CaB6 in #221, (110) facet, 8.8 Å thick film
functional: DFT-r2SCAN
surface energy: 3.13 J/m²